Simulation summary

Task: estimate the PBEsol result for ZnZrF6 (space group R-3) (remark: without LO-TO splitting).
Answer: maximum zone-center phonon frequency (no LO-TO splitting) 652 1/cm

Task: estimate the PBEsol result for monoclinic Cu$_{5}$Sn (space group P2/m).
Answer: electronic density of states near the Fermi level (within about 0.4 eV) 0.289 states/eV per atom and maximum zone-centre phonon frequency ω$_{max}$ of the modelled cell 237.2 1/cm

Task: estimate the r²SCAN+SOC result for Cd2SnSiAs4 (space group I-42m) (remark: doubtful: it includes the strain energy of another functional's geometry).
Answer: formation enthalpy -0.16 eV atom⁻¹

Q: What does HSE06 give for Ga3AlP4 (space group Pmm2)?
A: The computed smallest valence-to-conduction band gap at the same k-point is 2.319 eV.

Q: What does TASK give for tetragonal ordered Ge$_{0.5}$Si$_{0.5}$O$_{2}$ (space group I4$_{1}$md) (+1% uniaxial deformation along [110])?
A: The computed smallest valence-to-conduction band gap at the same k-point is 5.003 eV.

Q: What does SCAN give for VRh3 (space group Pm-3m) (-1.2% uniaxial strain along [001])?
A: The electronic density of states near the Fermi level (within about 0.2 eV) is 0.517 states/eV per atom, the mean carrier speed at the Fermi energy is 5.261 10⁵ m/s, the strain energy E$_{s}$ is 1.108 meV per atom and the uniaxial stress σ (positive in tension) is -4.504 GPa.

Q: What does r²SCAN+D3(BJ) give for trigonal In$_{2}$Al$_{4}$P$_{5}$As (space group P3m1)?
A: The average electron effective mass is 0.34 m_e.

Task: estimate the PET-OMAD-S (machine-learned potential) result for orthorhombic B$_{5}$N$_{3}$PAs (space group Imm2).
Answer: Debye temperature from elastic wave velocities 1080 K

Q: What does r2SCAN give for trigonal LaZrZn$_{2}$Sb$_{2}$ (space group P$\bar{3}$m1)?
A: The electronic density of states near the Fermi level (within about 0.2 eV) is 0.540 states/eV per atom, the direction-averaged ω$_{p}$ is 3.657 eV, the free-carrier plasma energy in the ab plane is 3.683 eV, the unscreened plasma frequency along c is 3.606 eV, the direction-averaged resistivity scaling figure of merit (ρ$_{0λ}$) is 19.03 10⁻¹⁶ Ω m² and the bulk resistivity × MFP, basal plane is 18.64 10⁻¹⁶ Ω m².

Q: What does HSE03 give for trigonal BaIrSiO$_{6}$ (space group P312) (+2% uniaxial deformation along [11$\bar{2}$0])?
A: The atomic volume is 13.8 Å^3/atom.

Q: What does PBEsol give for Li2HF (space group C2/m)?
A: The bulk modulus is 53 GPa.

Task: estimate the HISS result for tetragonal Mo$_{3}$Ge (space group P4/mmm).
Answer: atomic volume 14.9 Å^3/atom

Q: What does r2SCAN give for monoclinic La$_{2}$Al$_{2}$SeS$_{3}$ (space group Pm)?
A: The direction-averaged optical dielectric constant is 11.09 and the n$_{avg}$ (long-wavelength limit, mean over directions) is 3.330.

Q: What does HSE06 give for orthorhombic MoGeSi (space group Fdd2)?
A: The atomic volume is 14.1 Å^3/atom.

Task: estimate the PET-OMat-S (machine-learned potential) result for orthorhombic ThTeF$_{2}$ (space group Pmmn) (-0.8% uniaxial deformation along [001]).
Answer: atomic volume 19.7 Å^3/atom

Q: What does r²SCAN-L give for hexagonal NbNiAg (space group P6$_{3}$/mmc)?
A: The atomic volume is 15.1 Å^3/atom.